ScRh2Si2 [#139] | r²SCAN | bulk modulus: 177 GPa
MgScTa2N4(10-10) slab [#164] | r²SCAN | work function: 3.36 eV
wurtzite magnesium selenide [#186] | HSE06 | calculated band gap: 3.64 eV; vs expt.: MgSe (zinc blende, F-43m): band gap = 4.05 eV (300 K)
Sr5Si2BrF [#140] | r²SCAN | density: 3.43 g/cm³ | cohesive energy: 3.61 eV/atom | states at Fermi level: 0.013 per eV per atom
Nb3Sb [Pm-3n] | MS2 | net moment: 0.00 μB/atom
LiMg2NiO4 [Cmce] | r2SCAN+U | shear modulus: 118 GPa | Young's modulus: 282 GPa
1T-HfTe2 [P-3m1], scheme: MBD-FI, parts: layers | HSE06+TS (on r2SCAN+D4's structures) | exfoliation energy in HSE06+TS: 23.9 meV/Å²
Sc23Ga7Sn2O48 [#1] | HSE06 | net moment: 0.00 μB/atom
K2VSbSe2S3 [#40] | an optimally tuned hybrid with spin-orbit coupling | calculated band gap: 2.86 eV
CCTO (calcium copper titanium oxide) | r2SCAN+U | density: 5.04 g/cm³ | energy above competing phases: 1 meV/atom
CuI [P-3m1] | HSE06+D3 | calculated band gap: 2.96 eV; vs expt.: CuI (F-43m): band gap = 3.0 eV (approximate)
Ni3GaN [#221] | HSE06 | density: 8.26 g/cm³ | energy above competing phases: 45 meV/atom
LiSn2Te3 [#166] | r2SCAN+rVV10 | volume: 29.7 Å³/atom
Ag2GeSeS2 [Cmc21] | r²SCAN | net moment: 0.00 μB/atom
Sn2GeS3 [#62] | HSE06 | calculated band gap: 1.23 eV
NaAlS2 [I-42d] | r²SCAN | density: 2.10 g/cm³ | energy above competing phases: -56 meV/atom | cohesive energy: 4.07 eV/atom
AgAlGeS4 [#82] | HSE06 | calculated band gap: 3.15 eV
disilicon hexaiodide [#62] | HSE06+D3 | calculated least direct gap: 3.69 eV | calculated band gap with spin-orbit coupling: 3.47 eV | density: 4.34 g/cm³ | energy above competing phases: -10 meV/atom
MnPd4I [#139] | r²SCAN | shear modulus: 18 GPa | Young's modulus: 48 GPa
PbTi3O7 [#148] | r²SCAN | density: 5.03 g/cm³ | cohesive energy: 6.26 eV/atom; vs expt.: PbTi3O7 (monoclinic, P21/m): density = 5790 kg/m³
ordered Ba0.5Sr0.5Te0.5Se0.5 [#160] | HSE06+D3 | energy of formation: -2.19 eV/atom
Li3InSiSe5(010) slab [#33], against: water | band alignment (HSE06, as a correction to r2SCAN+rVV10) (remark: from the mean of two faces 0.3 eV apart) | margin for making hydrogen at pH 7 by HSE06: 0.34 eV | margin for making oxygen at pH 7 by HSE06: 1.52 eV | limiting margin for splitting neutral water by HSE06 at the most stable face: 0.34 eV
Rb3TaO4 [Pnma], interstitial H | derived from HSE06, and from the study of a defect (r2SCAN, against HSE06's band edges) | formation energy of H⁺ at hydrogen's donor level: 1.53 eV
LaCoSi [P4/nmm], (001) surface | r²SCAN | adsorption energy of whole CH4 in r2SCAN: -0.11 eV
ordered BaPtCd0.5Zn0.5(001) slab [#115] | r²SCAN | work function: 1.86 eV
Ba2Sc3Sn2O2 [#139] | r²SCAN | energy of formation: -1.70 eV/atom
MnCoGe2(100) slab [#4] | r²SCAN | work function: 4.67 eV
CsBaBi2Ta3O12 [R-3m] | r²SCAN | density: 6.83 g/cm³ | energy above competing phases: 55 meV/atom | cohesive energy: 6.03 eV/atom
K12BaY13SbS25 [#146] | HSE06 | calculated band gap with spin-orbit coupling: 1.84 eV
Ca2FeO3I [#129] | r2SCAN+rVV10 | energy of formation: -2.44 eV/atom
BaRhPd7Bi24 [R3], (10-11) surface, slab: large | r²SCAN | adsorption energy of H by r2SCAN: 0.15 eV | adsorption energy of CO by r2SCAN: -0.68 eV | adsorption energy of H less that of CO by r2SCAN: 0.83 eV
gadolinium sesquioxide [#167] | HSE06 | calculated band gap: 5.55 eV; vs expt.: Gd2O3 (Ia-3): band gap = 5.2 eV